{"compound": "diamond (C)", "system": "S at a substitutional site", "method": "DD-RSH-CAM", "distance from the S atom to its nearest neighbour, C (charge -1) [Å]": 1.70, "displacement of the S atom from the lattice site (charge -1) [Å]": 0.29}